First-principles data

compound  space group  case  method  remark  result
Sc$_3$Mo$_4$  No. 139  -  DFT (PBEsol)  -  formation energy from the elements 0.01 eV atom⁻¹
LaMg4Ni  Pmma  (211) surface, no spin  r2SCAN meta-GGA  -  γ$_{surf}$ 0.86 J m-2
La$_4$Zn$_3$Bi$_8$(112) surface  No. 121  -  r2SCAN meta-GGA  -  γ$_{surf}$ 0.61 J m-2
Sr$_2$CuGa  No. 160  -  r2SCAN meta-GGA  -  formation energy from the elements -0.28 eV atom⁻¹
ZnPtO$_3$  No. 148  -  HSE06 hybrid DFT  -  calculated smallest direct band-gap energy E$_g$,dir 3.50 eV
CdGa5O8  F-43m  -  r2SCAN, from the optical spectrum  -  free-carrier plasma frequency ω$_p$ 2.88 eV
Lu$_2$GeTe  No. 166  -  HSE06 hybrid DFT  without scattering by electrons; metallic, and in good metals electrons carry most of the heat; the lattice part leaves out scattering by electrons, so may be too high  κ$_{ph}$(300 K) along a from HSE06 Boltzmann transport calculations 10.66 W/(m K); κ$_{lat}$ along the b axis at 300 K from the phonon Boltzmann equation in HSE06 10.66 W/(m K); κ$_L$ along c at 300 K (HSE06, phonon BTE) 8.93 W/(m K); average lattice thermal conductivity without isotope scattering at 300 K from the Boltzmann transport equation using HSE06 10.29 W/(m K); HSE06 BTE lattice thermal conductivity κ$_L$ in the best-conducting direction at 300 K 10.66 W/(m K)
LiHf$_3$Si$_3$  No. 12  -  r2SCAN, with independent particles  -  imaginary refractive index k of the film at 365 nm 2.42; index of refraction of the film at 365 nm 2.95
PuRuB$_4$  No. 65  wavelength: 633, thickness: 10  r2SCAN, for the best-conducting or the mean polarisation  above a zero of ε1 at 0.21 eV that is too damped to count  first plasmon energy E$_p$ (best-conducting or mean polarisation) 19.42 eV
Gd$_2$ZrO$_5$  No. 63  temperature: 300  Boltzmann equation in PET-OMat, on a structure that the potential relaxed and DFT didn't  without scattering by spins  average κ$_L$ at 300 K (MLIP, BTE) 7.49 W/(m K); highest principal lattice thermal conductivity at 300 K from the Peierls–Boltzmann equation with a machine-learned force field 9.08 W/(m K); phonon thermal conductivity κ$_{ph}$ in the direction where it is lowest, from the Boltzmann equation with an ML potential at 300 K 5.23 W/(m K); lattice thermal conductivity anisotropy ratio κ$_{max}$/κ$_{min}$ at 300 K (BTE, machine-learned potential) 1.74; κ$_L$,avg (300 K, isotopically pure, BTE, MLIP) 7.53 W/(m K); κ$_{lat}$ (a axis, 300 K, MLIP-BTE) 9.08 W/(m K)
Na2N2F  R-3m  -  G₀W₀@r2SCAN  -  band narrowing at E$_F$ from r2SCAN to G0W0 12 %; r2SCAN+G0W0 occupied QP bandwidth 0.64 eV; Z(E$_F$) from r2SCAN-based G0W0 0.475
CuP$_2$O$_6$ (copper metaphosphate)  No. 15  (310) face  r2SCAN meta-GGA  -  γ$_{surf}$ 0.68 J m-2